DFT results

[DFT-PBEsol] monoclinic TiAl7 intermetallic (C2/m, No. 12), neutral interstitial Ti, Al-rich limit, 32-atom supercell: E_f = 2.68 eV
[DFT-HSE06] orthorhombic cobalt silicide (Co3Si) (Cmcm, No. 63), (001) facet, 5.5 Å thick film (remark: doubtful: it includes the strain energy of another functional's geometry): γ_surf = 1.27 J/m²
[DFT-r2SCAN] hexagonal molybdenum telluride (MoTe2) (P63mc, No. 186), freestanding sheet, layer count 3 (remark: doubtful): ionisation energy = 4.94 eV; vs experiment: MoTe2 (P63/mmc): ionisation energy 4.9 eV ((0001) face, photoemission)
[DFT-HSE06] trigonal Ta2Hf2CN3(11-20) surface (P-3m1, No. 164), 7.7 Å thick film: electron work function = 4.23 eV
[DFT-HSE06] Co, film, in (0001) orientation,, ≈15 Å thick, Co → Fe substitution at the outermost Co sites: net magnetization = 2.04 μB per atom
[DFT (LDA)] tetragonal cadmium oxide (CdO) (I4/mcm, No. 140), (110) facet, 10.8 Å thick film: γ_surf = 0.78 J/m²; vs experiment: CdO (Fm-3m): mean surface energy 0.5 J/m² (rough surface enthalpy from heat of dissolution of powder, heat of solution calorimetry)
[DFT-PBEsol] MgAl2Se3S (Cm): low-frequency dielectric constant = 8.1
[r2SCAN+D3(BJ)] 2H-TaS2, Bi dopant on a Ta site, 25% Bi-doped: average DOS within approximately ±0.4 eV of the Fermi level = 0.622 states/eV per atom